Relaxed structures from a DFT study of the etch step (*O)SnF3 + H2O(g) → *OH + SnF3(OH)(g) (H2O breaking the last Sn-O back bond; once the site has reacted with 2 HF; Sn in place of the reacting Si atom; the site also has a dative bond to *OH) on α-cristobalite SiO2(101) with 4.9 single silanols per nm²

They can include metastable forms, forms that only their symmetry keeps from distorting, and reference structures, such as a clean host or a free molecule. Many lattices were held, and may come from another functional. Learned potentials proposed many of the starting structures, and made any amorphous part.

A slab (3 F, 19 H, 64 O, 31 Si and 1 Sn atoms), relaxed in r2SCAN+rVV10 with the first 40 atoms held:
118
Lattice="12.8567 0 0 -2.0524 12.6918 0 0 0 25" pbc="T T F"
H 7.08 2.814 6
H 3.353 5.987 6
H -0.375 9.16 6
H 8.755 12.333 6
H 1.73 0.184 6.474
H 10.859 3.357 6.474
H 7.132 6.53 6.474
H 3.405 9.703 6.474
O 5.86 1.102 7.332
O 2.133 4.275 7.332
O 11.262 7.448 7.332
O 7.535 10.621 7.332
Si 6.589 2.542 7.355
Si 2.862 5.715 7.355
Si -0.866 8.888 7.355
Si 8.264 12.061 7.355
Si 2.254 0.295 7.843
O 9.267 0.518 7.774
Si 11.383 3.467 7.843
O 5.539 3.691 7.774
Si 7.656 6.64 7.843
O 1.812 6.864 7.774
Si 3.929 9.813 7.843
O 10.941 10.037 7.774
O 0 2.816 7.898
O 9.129 5.989 7.898
O 5.402 9.162 7.898
O 1.675 12.335 7.898
Si 5.232 0.017 8.345
O 2.383 1.84 8.29
Si 1.505 3.19 8.345
O 11.512 5.013 8.29
Si 10.634 6.363 8.345
O 7.785 8.186 8.29
Si 6.907 9.536 8.345
O 4.058 11.358 8.29
O 7.806 2.577 8.414
O 4.078 5.75 8.414
O 0.351 8.923 8.414
O 9.481 12.096 8.414
Si 9.109 1.723 8.849
Si 5.377 4.897 8.842
O 10.406 2.681 8.868
O 6.684 5.845 8.868
Si 1.649 8.067 8.851
O 2.958 9.017 8.865
Si 10.779 11.237 8.851
O -0.772 12.189 8.866
O 5.237 0.626 9.846
O 1.519 3.847 9.815
O 10.654 6.946 9.85
O 6.988 10.148 9.829
O 5.168 4.33 10.34
O 1.428 7.504 10.343
O 10.547 10.659 10.337
O 8.943 1.166 10.362
O 0.093 2.143 11.209
Si 4.614 0.503 11.338
Si 0.839 3.583 11.251
O 9.179 5.324 11.34
Si 10.014 6.73 11.31
O 5.511 8.456 11.256
Si 6.322 9.852 11.258
O 3.47 1.652 11.525
O 5.278 11.09 11.491
O 1.921 11.716 11.502
O -0.207 4.765 11.586
O 9.007 7.949 11.616
Si -1.751 10.842 11.848
Si 9.422 1.346 11.894
Si 5.602 4.524 11.876
Si 1.925 7.687 11.874
O -0.267 10.228 11.943
O 3.4 7.038 12.028
O 10.898 0.78 12.145
O 7.068 3.858 12.142
H 5.985 12.332 12.141
H 4.648 10.928 12.224
O -1.648 12.407 12.241
O 5.77 6.064 12.321
O 2.085 9.238 12.302
O 5.737 0.828 12.439
Si 12.466 1.109 12.369
O 9.387 2.868 12.412
O 1.982 3.629 12.39
Si 8.617 4.291 12.439
O 11.153 6.714 12.45
Si 4.92 7.437 12.381
O 7.463 9.911 12.397
Si 1.221 10.607 12.461
Si 3.283 2.733 12.728
O 8.369 0.385 12.753
O 4.576 3.72 12.82
Si -0.358 5.862 12.783
O 0.886 6.895 12.815
Si 8.804 9.072 12.773
O 10.086 10.052 12.828
H 6.756 2.998 13.654
O -0.156 1.804 13.819
O 5.145 8.073 13.857
F 4.363 11.074 13.871
O 8.708 4.834 13.96
O 1.097 11.102 13.985
Sn 6.614 0.346 14.123
O 2.948 2.04 14.149
H 4.712 8.907 14.082
H 0.742 1.75 14.183
O -0.521 5.143 14.216
H 8.895 5.757 14.166
O 8.589 8.321 14.197
H -0.456 4.183 14.264
H 1.788 11.611 14.432
O 6.808 2.452 14.474
H 3.603 1.463 14.58
H 7.699 8.375 14.564
H 7.561 2.756 15.002
F 4.902 0.35 15.104
F 7.827 0.227 15.592

A slab (18 H, 63 O and 31 Si atoms), relaxed in r2SCAN+rVV10 with the first 40 atoms held:
112
Lattice="12.8567 0 0 -2.0524 12.6918 0 0 0 25" pbc="T T F"
H 7.08 2.814 6
H 3.353 5.987 6
H -0.375 9.16 6
H 8.755 12.333 6
H 1.73 0.184 6.474
H 10.859 3.357 6.474
H 7.132 6.53 6.474
H 3.405 9.703 6.474
O 5.86 1.102 7.332
O 2.133 4.275 7.332
O 11.262 7.448 7.332
O 7.535 10.621 7.332
Si 6.589 2.542 7.355
Si 2.862 5.715 7.355
Si -0.866 8.888 7.355
Si 8.264 12.061 7.355
Si 2.254 0.295 7.843
O 9.267 0.518 7.774
Si 11.383 3.467 7.843
O 5.539 3.691 7.774
Si 7.656 6.64 7.843
O 1.812 6.864 7.774
Si 3.929 9.813 7.843
O 10.941 10.037 7.774
O 0 2.816 7.898
O 9.129 5.989 7.898
O 5.402 9.162 7.898
O 1.675 12.335 7.898
Si 5.232 0.017 8.345
O 2.383 1.84 8.29
Si 1.505 3.19 8.345
O 11.512 5.013 8.29
Si 10.634 6.363 8.345
O 7.785 8.186 8.29
Si 6.907 9.536 8.345
O 4.058 11.358 8.29
O 7.806 2.577 8.414
O 4.078 5.75 8.414
O 0.351 8.923 8.414
O 9.481 12.096 8.414
Si 9.109 1.722 8.847
Si 5.38 4.893 8.848
Si 10.775 11.238 8.85
O 10.408 2.677 8.865
O 6.679 5.851 8.863
Si 1.649 8.065 8.86
O 2.953 9.026 8.865
O -0.77 12.185 8.866
O 1.52 3.823 9.83
O 10.654 7.014 9.818
O 6.927 10.158 9.83
O 5.308 0.576 9.87
O 8.913 1.137 10.337
O 5.202 4.284 10.33
O 10.509 10.678 10.337
O 1.457 7.51 10.362
H 4.922 11.626 10.826
O 0.041 2.153 11.224
O 9.145 5.38 11.21
Si 4.546 0.498 11.306
Si 0.821 3.574 11.26
Si 9.96 6.78 11.251
O 5.475 8.515 11.3
Si 6.271 9.919 11.285
O 3.444 1.694 11.423
O 1.751 11.752 11.375
O -0.194 4.789 11.576
O 8.955 7.999 11.58
O 5.285 11.181 11.603
Si 9.394 1.4 11.866
Si 5.662 4.516 11.866
Si 1.913 7.714 11.909
Si 11.045 10.855 11.854
O -0.34 10.219 11.952
O 10.845 0.732 12.107
O 7.13 3.903 12.143
O 3.385 7.094 12.134
O 9.546 2.97 12.199
O 5.768 6.08 12.218
O 2.009 9.273 12.317
O -1.673 12.42 12.264
Si 12.391 1.103 12.359
O 1.949 3.579 12.426
Si 8.675 4.323 12.354
O 11.115 6.775 12.385
Si 4.932 7.451 12.411
O 7.419 9.973 12.416
Si 1.158 10.641 12.406
O 5.525 0.738 12.56
H 6.49 0.876 12.568
H 6.033 12.486 12.635
Si 3.315 2.744 12.662
Si -0.419 5.909 12.731
O 8.274 0.733 12.836
O 4.579 3.742 12.786
O 0.854 6.898 12.826
Si 8.738 9.095 12.758
O 10.017 10.085 12.839
O -0.263 1.792 13.825
O 8.916 5 13.816
O 5.117 8.037 13.903
O 1.203 11.197 13.926
O 3.092 1.936 14.071
H 9.825 4.955 14.149
O -0.781 5.178 14.142
H 0.981 12.124 14.061
H 0.606 1.685 14.229
H 6.015 8.184 14.226
O 8.409 8.353 14.164
H -0.379 4.318 14.313
H 8.745 7.458 14.294
H 3.902 1.739 14.553

A slab (18 H, 63 O and 31 Si atoms), relaxed in r2SCAN+rVV10 with the first 40 atoms held:
112
Lattice="12.8567 0 0 -2.0524 12.6918 0 0 0 25" pbc="T T F"
H 7.08 2.814 6
H 3.353 5.987 6
H -0.375 9.16 6
H 8.755 12.333 6
H 1.73 0.184 6.474
H 10.859 3.357 6.474
H 7.132 6.53 6.474
H 3.405 9.703 6.474
O 5.86 1.102 7.332
O 2.133 4.275 7.332
O 11.262 7.448 7.332
O 7.535 10.621 7.332
Si 6.589 2.542 7.355
Si 2.862 5.715 7.355
Si -0.866 8.888 7.355
Si 8.264 12.061 7.355
Si 2.254 0.295 7.843
O 9.267 0.518 7.774
Si 11.383 3.467 7.843
O 5.539 3.691 7.774
Si 7.656 6.64 7.843
O 1.812 6.864 7.774
Si 3.929 9.813 7.843
O 10.941 10.037 7.774
O 0 2.816 7.898
O 9.129 5.989 7.898
O 5.402 9.162 7.898
O 1.675 12.335 7.898
Si 5.232 0.017 8.345
O 2.383 1.84 8.29
Si 1.505 3.19 8.345
O 11.512 5.013 8.29
Si 10.634 6.363 8.345
O 7.785 8.186 8.29
Si 6.907 9.536 8.345
O 4.058 11.358 8.29
O 7.806 2.577 8.414
O 4.078 5.75 8.414
O 0.351 8.923 8.414
O 9.481 12.096 8.414
Si 9.104 1.723 8.842
Si 5.375 4.892 8.843
O 10.411 2.673 8.866
O 6.683 5.839 8.868
Si 1.653 8.067 8.855
O 2.955 9.021 8.864
Si 10.778 11.239 8.854
O -0.773 12.192 8.866
O 5.289 0.645 9.84
O 1.518 3.796 9.84
O 10.684 6.979 9.836
O 6.928 10.142 9.838
O 8.88 1.162 10.335
O 5.137 4.279 10.316
O 1.467 7.504 10.357
O 10.559 10.696 10.361
Si 4.536 0.377 11.233
O 5.578 8.376 11.248
O 1.717 11.648 11.171
O 0.042 2.165 11.304
Si 0.858 3.568 11.289
O 9.175 5.37 11.256
Si 10.025 6.751 11.288
Si 6.257 9.849 11.285
O 3.463 1.572 11.484
O -0.146 4.783 11.614
O 9.033 7.979 11.604
O 5.123 10.933 11.653
Si 5.656 4.431 11.836
Si 9.363 1.376 11.86
Si 1.955 7.703 11.893
Si 11.043 10.873 11.895
O 7.134 3.781 11.982
H 5.471 11.762 12.019
O 10.802 0.676 12.081
O 3.423 7.071 12.108
O -0.341 10.249 12.085
O 9.557 2.946 12.235
Si 8.64 4.276 12.311
O 5.774 5.969 12.276
O 2.044 9.264 12.301
Si 1.206 10.633 12.337
O -1.712 12.433 12.338
Si 12.33 1.103 12.379
O 2.027 3.563 12.413
O 11.164 6.718 12.434
Si 4.983 7.38 12.386
O 7.439 9.925 12.393
O 5.604 0.454 12.478
H 7.348 0.887 12.725
Si 3.337 2.653 12.681
O 8.29 0.649 12.833
O 4.637 3.609 12.788
Si -0.339 5.893 12.787
O 0.899 6.927 12.835
Si 8.757 9.079 12.76
O 10.017 10.092 12.867
H 3.341 12.526 13.193
O 12.471 1.856 13.829
O 8.748 5.005 13.769
O 1.487 11.36 13.772
O 5.167 7.999 13.869
H 1.057 12.209 13.943
O 3.156 1.775 14.048
H -0.561 4.205 14.208
O -0.47 5.165 14.228
H 6.069 8.188 14.158
O 8.434 8.34 14.175
H 8.83 7.472 14.313
H 8.532 4.489 14.549
H 12.208 1.347 14.601
H 2.882 2.241 14.843

A free molecule (3 F, 1 H, 1 O and 1 Sn atoms), relaxed in r2SCAN+rVV10:
6
pbc="F F F"
Sn 0.058 0.309 0.22
F 1.933 0.51 0.438
F -0.665 2.045 0.018
F -0.587 -0.444 1.842
O -0.431 -0.737 -1.329
H -0.308 -1.683 -1.19

A slab (3 F, 19 H, 64 O, 31 Si and 1 Sn atoms), relaxed in r2SCAN+rVV10 with the first 40 atoms held:
118
Lattice="12.8567 0 0 -2.0524 12.6918 0 0 0 25" pbc="T T F"
H 7.08 2.814 6
H 3.353 5.987 6
H -0.375 9.16 6
H 8.755 12.333 6
H 1.73 0.184 6.474
H 10.859 3.357 6.474
H 7.132 6.53 6.474
H 3.405 9.703 6.474
O 5.86 1.102 7.332
O 2.133 4.275 7.332
O 11.262 7.448 7.332
O 7.535 10.621 7.332
Si 6.589 2.542 7.355
Si 2.862 5.715 7.355
Si -0.866 8.888 7.355
Si 8.264 12.061 7.355
Si 2.254 0.295 7.843
O 9.267 0.518 7.774
Si 11.383 3.467 7.843
O 5.539 3.691 7.774
Si 7.656 6.64 7.843
O 1.812 6.864 7.774
Si 3.929 9.813 7.843
O 10.941 10.037 7.774
O 0 2.816 7.898
O 9.129 5.989 7.898
O 5.402 9.162 7.898
O 1.675 12.335 7.898
Si 5.232 0.017 8.345
O 2.383 1.84 8.29
Si 1.505 3.19 8.345
O 11.512 5.013 8.29
Si 10.634 6.363 8.345
O 7.785 8.186 8.29
Si 6.907 9.536 8.345
O 4.058 11.358 8.29
O 7.806 2.577 8.414
O 4.078 5.75 8.414
O 0.351 8.923 8.414
O 9.481 12.096 8.414
Si 9.106 1.718 8.849
Si 10.776 11.235 8.849
O 10.408 2.67 8.87
Si 5.376 4.894 8.86
O 6.679 5.851 8.861
Si 1.645 8.062 8.856
O 2.954 9.021 8.866
O -0.772 12.185 8.864
O 1.56 3.895 9.786
O 10.683 7.034 9.81
O 6.924 10.189 9.819
O 5.29 0.57 9.869
O 1.423 7.484 10.342
O 10.505 10.67 10.331
O 8.938 1.122 10.367
O 5.209 4.332 10.364
H 5.055 11.694 10.904
O 0.217 2.17 11.178
Si 0.93 3.623 11.238
O 9.134 5.524 11.252
Si 10.043 6.86 11.276
O 5.522 8.541 11.329
Si 6.398 9.884 11.302
Si 4.631 0.421 11.359
O 1.865 11.663 11.414
O 3.581 1.633 11.598
O -0.151 4.765 11.589
O 9.109 8.115 11.631
O 5.446 11.226 11.66
Si 9.59 1.533 11.789
O -0.275 10.161 11.825
Si -1.718 10.866 11.811
Si 5.716 4.521 11.897
Si 1.951 7.657 11.866
O 9.706 3.114 11.991
O 3.438 7.037 11.976
O 11 0.831 12.068
O 7.205 3.909 12.078
O -1.533 12.435 12.147
Si 12.58 1.128 12.318
O 2.108 3.691 12.334
Si 8.73 4.38 12.314
O 5.813 6.086 12.307
O 2.065 9.203 12.299
O 11.211 6.778 12.384
Si 4.94 7.441 12.402
O 7.546 9.978 12.39
Si 1.186 10.561 12.403
O 5.786 0.556 12.465
Si -0.351 5.884 12.748
Si 3.376 2.77 12.75
O 4.695 3.707 12.849
O 0.951 6.835 12.837
Si 8.887 9.182 12.835
O 10.144 10.189 12.886
O 8.538 1.008 12.988
Sn 4.973 12.208 13.565
H 8.67 1.483 13.824
O -0.047 1.785 13.785
O 8.921 4.828 13.853
O 5.095 8.05 13.891
O 0.943 11.109 13.891
F 3.807 10.702 13.995
H 0.876 1.79 14.098
H 4.639 8.885 14.09
O 2.914 2.134 14.16
H 9.806 5.079 14.154
O -0.724 5.167 14.159
H -0.326 4.309 14.345
O 8.705 8.499 14.279
F 6.445 11.33 14.417
H 1.635 11.536 14.418
H 7.809 8.31 14.575
H 3.453 1.482 14.666
F 6.787 0.715 15.104
O 4.258 0.295 15.566
H 5.211 0.521 15.619
H 3.948 0.154 16.466

A slab (3 F, 19 H, 64 O, 31 Si and 1 Sn atoms), relaxed in r2SCAN+rVV10 with the first 40 atoms held:
118
Lattice="12.8567 0 0 -2.0524 12.6918 0 0 0 25" pbc="T T F"
H 7.08 2.814 6
H 3.353 5.987 6
H -0.375 9.16 6
H 8.755 12.333 6
H 1.73 0.184 6.474
H 10.859 3.357 6.474
H 7.132 6.53 6.474
H 3.405 9.703 6.474
O 5.86 1.102 7.332
O 2.133 4.275 7.332
O 11.262 7.448 7.332
O 7.535 10.621 7.332
Si 6.589 2.542 7.355
Si 2.862 5.715 7.355
Si -0.866 8.888 7.355
Si 8.264 12.061 7.355
Si 2.254 0.295 7.843
O 9.267 0.518 7.774
Si 11.383 3.467 7.843
O 5.539 3.691 7.774
Si 7.656 6.64 7.843
O 1.812 6.864 7.774
Si 3.929 9.813 7.843
O 10.941 10.037 7.774
O 0 2.816 7.898
O 9.129 5.989 7.898
O 5.402 9.162 7.898
O 1.675 12.335 7.898
Si 5.232 0.017 8.345
O 2.383 1.84 8.29
Si 1.505 3.19 8.345
O 11.512 5.013 8.29
Si 10.634 6.363 8.345
O 7.785 8.186 8.29
Si 6.907 9.536 8.345
O 4.058 11.358 8.29
O 7.806 2.577 8.414
O 4.078 5.75 8.414
O 0.351 8.923 8.414
O 9.481 12.096 8.414
Si 9.107 1.721 8.839
O 10.408 2.671 8.869
Si 5.377 4.893 8.854
O 6.677 5.852 8.862
Si 1.646 8.061 8.854
O 2.953 9.018 8.865
Si 10.777 11.237 8.851
O -0.773 12.187 8.863
O 1.56 3.879 9.798
O 10.668 7.037 9.809
O 6.908 10.172 9.834
O 5.322 0.581 9.864
O 8.928 1.1 10.338
O 5.199 4.308 10.346
O 1.423 7.464 10.334
O 10.515 10.688 10.342
H 5.457 11.996 10.94
O 0.156 2.187 11.174
Si 0.907 3.621 11.243
O 9.089 5.54 11.239
O 1.73 11.662 11.223
Si 4.566 0.39 11.295
Si 10.003 6.873 11.267
Si 6.321 9.942 11.317
O 5.417 8.612 11.364
O 3.537 1.638 11.478
O -0.15 4.789 11.581
O 9.077 8.141 11.608
O 5.439 11.327 11.644
Si 9.531 1.53 11.783
Si 11.073 10.902 11.848
Si 5.685 4.517 11.881
Si 1.919 7.663 11.865
O 9.658 3.115 11.963
O 3.398 7.049 12.041
O -0.346 10.199 11.965
O 10.945 0.834 12.067
O 7.172 3.914 12.094
O 5.776 6.092 12.247
O 2.011 9.225 12.24
O -1.585 12.469 12.19
Si 12.511 1.159 12.323
Si 8.7 4.389 12.304
Si 1.174 10.598 12.321
O 2.068 3.643 12.367
O 11.168 6.78 12.378
Si 4.917 7.451 12.412
O 7.454 9.959 12.438
O 5.566 0.472 12.546
Si 3.364 2.718 12.682
Si -0.387 5.897 12.742
O 4.651 3.693 12.815
O 0.899 6.872 12.841
Si 8.821 9.182 12.831
O 8.439 0.983 12.888
O 10.044 10.231 12.89
H 8.229 1.582 13.64
F 3.976 10.468 13.711
Sn 4.833 12.263 13.672
O -0.125 1.843 13.783
O 8.91 4.85 13.836
O 1.213 11.279 13.799
O 5.147 7.983 13.922
H 0.781 1.793 14.127
O 2.987 1.946 14.07
H 9.803 5.069 14.136
O -0.752 5.162 14.146
H 4.796 8.879 14.079
H 3.326 1.047 14.173
H -0.41 4.271 14.288
O 8.687 8.465 14.265
H 2.019 11.11 14.303
H 7.817 8.135 14.515
F 6.268 11.463 14.659
F 6.999 1.249 14.795
O 3.478 12.136 15.603
H 5.83 0.291 15.976
H 3.836 11.437 16.166

A slab (3 F, 19 H, 64 O, 31 Si and 1 Sn atoms), relaxed in r2SCAN+rVV10 with the first 40 atoms held:
118
Lattice="12.8567 0 0 -2.0524 12.6918 0 0 0 25" pbc="T T F"
H 7.08 2.814 6
H 3.353 5.987 6
H -0.375 9.16 6
H 8.755 12.333 6
H 1.73 0.184 6.474
H 10.859 3.357 6.474
H 7.132 6.53 6.474
H 3.405 9.703 6.474
O 5.86 1.102 7.332
O 2.133 4.275 7.332
O 11.262 7.448 7.332
O 7.535 10.621 7.332
Si 6.589 2.542 7.355
Si 2.862 5.715 7.355
Si -0.866 8.888 7.355
Si 8.264 12.061 7.355
Si 2.254 0.295 7.843
O 9.267 0.518 7.774
Si 11.383 3.467 7.843
O 5.539 3.691 7.774
Si 7.656 6.64 7.843
O 1.812 6.864 7.774
Si 3.929 9.813 7.843
O 10.941 10.037 7.774
O 0 2.816 7.898
O 9.129 5.989 7.898
O 5.402 9.162 7.898
O 1.675 12.335 7.898
Si 5.232 0.017 8.345
O 2.383 1.84 8.29
Si 1.505 3.19 8.345
O 11.512 5.013 8.29
Si 10.634 6.363 8.345
O 7.785 8.186 8.29
Si 6.907 9.536 8.345
O 4.058 11.358 8.29
O 7.806 2.577 8.414
O 4.078 5.75 8.414
O 0.351 8.923 8.414
O 9.481 12.096 8.414
Si 9.103 1.717 8.841
Si 10.775 11.235 8.847
O 10.409 2.666 8.87
Si 5.38 4.895 8.855
O 6.68 5.853 8.862
Si 1.646 8.061 8.851
O 2.951 9.021 8.865
O -0.775 12.188 8.866
O 1.564 3.848 9.818
O 10.677 7.042 9.807
O 6.906 10.198 9.821
O 5.309 0.589 9.856
O 8.901 1.091 10.333
O 1.437 7.441 10.324
O 10.508 10.663 10.329
O 5.224 4.332 10.359
H 5.319 11.934 10.979
Si 4.629 0.438 11.327
O 0.211 2.181 11.279
Si 0.954 3.616 11.287
O 9.21 5.466 11.253
Si 10.047 6.846 11.277
Si 6.353 9.959 11.316
O 5.498 8.596 11.358
O 1.815 11.705 11.369
O 3.584 1.675 11.51
O -0.097 4.785 11.631
O 9.071 8.067 11.642
O 5.404 11.276 11.685
Si 9.554 1.45 11.769
Si 1.985 7.652 11.835
O -0.275 10.163 11.842
Si -1.73 10.835 11.814
O 10.98 0.727 11.948
Si 5.761 4.543 11.879
O 9.713 3.031 11.993
O 3.464 7.025 11.978
O 7.238 3.912 12.064
O 2.095 9.215 12.185
O -1.546 12.402 12.186
Si 12.52 1.071 12.304
Si 8.778 4.327 12.313
O 5.853 6.109 12.273
Si 1.211 10.555 12.347
O 2.12 3.642 12.412
O 11.235 6.806 12.37
Si 4.965 7.457 12.403
O 7.537 10.002 12.386
O 5.738 0.609 12.472
Si 3.455 2.766 12.705
O 4.736 3.732 12.834
Si -0.325 5.933 12.757
O 0.98 6.879 12.841
Si 8.848 9.162 12.824
O 8.543 0.868 12.922
O 10.135 10.141 12.876
H 8.473 1.39 13.754
O -0.134 1.713 13.8
O 8.973 4.782 13.849
F 3.783 10.583 13.813
Sn 4.774 12.293 13.752
O 5.119 8.019 13.911
O 1.09 11.07 13.876
O 3.282 1.994 14.146
H 4.732 8.895 14.085
H 9.858 5.018 14.156
O -0.708 5.252 14.185
H 2.379 1.697 14.319
O 8.655 8.499 14.277
H 1.9 10.967 14.394
H 12.413 1.184 14.541
H -0.174 4.51 14.484
H 7.753 8.308 14.558
F 6.176 11.279 14.586
H 4.42 0.651 14.737
F 7.325 1.126 14.971
O 5.076 0.074 15.194
H 5.549 0.683 15.783

A slab (3 F, 19 H, 64 O, 31 Si and 1 Sn atoms), relaxed in r2SCAN+rVV10 with the first 40 atoms held:
118
Lattice="12.8567 0 0 -2.0524 12.6918 0 0 0 25" pbc="T T F"
H 7.08 2.814 6
H 3.353 5.987 6
H -0.375 9.16 6
H 8.755 12.333 6
H 1.73 0.184 6.474
H 10.859 3.357 6.474
H 7.132 6.53 6.474
H 3.405 9.703 6.474
O 5.86 1.102 7.332
O 2.133 4.275 7.332
O 11.262 7.448 7.332
O 7.535 10.621 7.332
Si 6.589 2.542 7.355
Si 2.862 5.715 7.355
Si -0.866 8.888 7.355
Si 8.264 12.061 7.355
Si 2.254 0.295 7.843
O 9.267 0.518 7.774
Si 11.383 3.467 7.843
O 5.539 3.691 7.774
Si 7.656 6.64 7.843
O 1.812 6.864 7.774
Si 3.929 9.813 7.843
O 10.941 10.037 7.774
O 0 2.816 7.898
O 9.129 5.989 7.898
O 5.402 9.162 7.898
O 1.675 12.335 7.898
Si 5.232 0.017 8.345
O 2.383 1.84 8.29
Si 1.505 3.19 8.345
O 11.512 5.013 8.29
Si 10.634 6.363 8.345
O 7.785 8.186 8.29
Si 6.907 9.536 8.345
O 4.058 11.358 8.29
O 7.806 2.577 8.414
O 4.078 5.75 8.414
O 0.351 8.923 8.414
O 9.481 12.096 8.414
Si 5.38 4.897 8.849
Si 10.777 11.238 8.846
Si 9.099 1.709 8.859
O 10.407 2.661 8.868
O 6.68 5.854 8.865
Si 1.649 8.065 8.857
O 2.952 9.026 8.866
O -0.771 12.191 8.866
O 5.289 0.648 9.827
O 1.6 3.827 9.829
O 10.657 7.018 9.82
O 6.874 10.2 9.81
O 8.862 1.077 10.343
O 5.224 4.317 10.349
O 10.554 10.668 10.335
O 1.461 7.501 10.355
H 5.489 11.975 11.056
Si 4.727 0.465 11.32
O 0.267 2.132 11.268
Si 0.996 3.568 11.301
O 9.279 5.392 11.315
Si 10.094 6.787 11.317
Si 6.474 10 11.359
O 2.136 11.678 11.548
O 3.627 1.607 11.616
O 5.707 8.607 11.561
O -0.042 4.74 11.656
O 9.107 7.979 11.746
O -0.106 10.266 11.702
O 5.443 11.262 11.713
O 11.012 0.651 11.818
Si 9.549 1.34 11.813
Si -1.608 10.839 11.788
Si 5.8 4.527 11.852
O 3.567 7.048 11.886
Si 2.07 7.652 11.854
O 9.73 2.936 11.999
O 7.254 3.816 11.998
H 6.473 1.605 12.224
O 7.821 10.186 12.207
O -1.508 12.394 12.226
O 6.027 0.744 12.312
Si 12.506 1.041 12.279
Si 8.803 4.22 12.324
O 5.919 6.073 12.267
O 2.178 9.196 12.32
O 2.157 3.581 12.443
O 11.332 6.787 12.355
Si 1.316 10.558 12.407
Si 5.04 7.426 12.462
Si 3.5 2.749 12.77
O 4.789 3.709 12.82
Si -0.242 5.904 12.77
O 1.087 6.824 12.84
Si 8.968 9.205 12.797
O 10.368 10.019 12.858
O 8.655 0.758 12.992
O -0.277 1.725 13.761
O 8.899 4.664 13.872
O 1.017 11.076 13.908
Sn 5.323 12.282 13.891
O 4.997 7.853 14.009
F 5.95 10.405 14.094
O 3.509 2.027 14.237
H 9.757 4.93 14.224
O -0.625 5.249 14.207
H 5.175 8.788 14.208
O 8.566 8.678 14.265
F 3.555 11.567 14.253
H 2.864 1.323 14.379
H 1.83 11.226 14.415
H 12.169 1.253 14.491
H -0.14 4.464 14.478
O 6.416 1.493 14.746
H 5.445 1.589 14.733
H 7.785 9.081 14.66
H 6.723 1.509 15.663
F 6.082 12.56 15.657

A slab (3 F, 19 H, 64 O, 31 Si and 1 Sn atoms), relaxed in r2SCAN+rVV10 with the first 40 atoms held:
118
Lattice="12.8567 0 0 -2.0524 12.6918 0 0 0 25" pbc="T T F"
H 7.08 2.814 6
H 3.353 5.987 6
H -0.375 9.16 6
H 8.755 12.333 6
H 1.73 0.184 6.474
H 10.859 3.357 6.474
H 7.132 6.53 6.474
H 3.405 9.703 6.474
O 5.86 1.102 7.332
O 2.133 4.275 7.332
O 11.262 7.448 7.332
O 7.535 10.621 7.332
Si 6.589 2.542 7.355
Si 2.862 5.715 7.355
Si -0.866 8.888 7.355
Si 8.264 12.061 7.355
Si 2.254 0.295 7.843
O 9.267 0.518 7.774
Si 11.383 3.467 7.843
O 5.539 3.691 7.774
Si 7.656 6.64 7.843
O 1.812 6.864 7.774
Si 3.929 9.813 7.843
O 10.941 10.037 7.774
O 0 2.816 7.898
O 9.129 5.989 7.898
O 5.402 9.162 7.898
O 1.675 12.335 7.898
Si 5.232 0.017 8.345
O 2.383 1.84 8.29
Si 1.505 3.19 8.345
O 11.512 5.013 8.29
Si 10.634 6.363 8.345
O 7.785 8.186 8.29
Si 6.907 9.536 8.345
O 4.058 11.358 8.29
O 7.806 2.577 8.414
O 4.078 5.75 8.414
O 0.351 8.923 8.414
O 9.481 12.096 8.414
Si 9.102 1.718 8.846
Si 1.648 8.064 8.849
Si 10.779 11.237 8.843
O 10.41 2.668 8.865
Si 5.38 4.89 8.858
O 6.679 5.853 8.864
O 2.953 9.024 8.872
O -0.772 12.191 8.868
O 5.279 0.669 9.824
O 1.554 3.803 9.837
O 10.674 7.016 9.82
O 6.876 10.166 9.842
O 8.872 1.114 10.324
O 1.448 7.479 10.338
O 10.578 10.622 10.318
O 5.22 4.3 10.352
Si 4.695 0.436 11.302
Si 1.008 3.553 11.334
O 9.393 5.294 11.295
Si 10.125 6.731 11.311
O 0.281 2.116 11.393
O 5.825 8.311 11.374
Si 6.471 9.783 11.352
O 2.075 11.618 11.381
O 3.545 1.503 11.668
O -0.027 4.731 11.702
O 9.091 7.893 11.733
O 11.024 0.591 11.765
Si 9.567 1.285 11.78
O 3.57 6.958 11.824
Si 2.094 7.605 11.816
O -0.11 10.159 11.768
Si -1.605 10.776 11.78
O 7.309 3.781 11.932
Si 5.818 4.397 11.862
O 9.743 2.849 12.135
H 4.483 10.544 12.081
O 5.405 10.832 12.051
H 6.831 0.72 12.172
O 2.259 9.166 12.245
O -1.487 12.329 12.201
Si 12.499 0.961 12.319
Si 8.831 4.175 12.329
O 7.747 10.027 12.318
Si 1.362 10.512 12.318
O 5.884 0.635 12.402
O 2.22 3.62 12.404
O 5.893 5.922 12.374
O 11.356 6.791 12.358
Si 5.052 7.293 12.393
O 8.561 0.576 12.831
Si 3.481 2.681 12.801
O 4.839 3.542 12.816
Si -0.222 5.912 12.793
O 1.105 6.846 12.845
Si 8.994 9.085 12.824
O 10.356 9.95 12.829
H 4.042 12.524 13.72
O 1.359 11.138 13.818
O 12.492 1.5 13.854
O 8.861 4.708 13.851
O 4.871 7.94 13.853
H 9.702 4.962 14.248
H 5.488 8.579 14.238
Sn 6.611 11.879 14.216
O 3.322 2.055 14.285
O -0.595 5.316 14.255
O 8.694 8.456 14.272
F 8.556 11.835 14.315
H 2.561 1.488 14.445
H 12.009 0.927 14.465
O 4.464 11.968 14.452
H -0.056 4.605 14.614
H 1.238 10.538 14.558
F 6.426 10.028 14.803
H 8.127 8.966 14.863
H 4.336 12.439 15.29
F 8.516 0.105 15.907
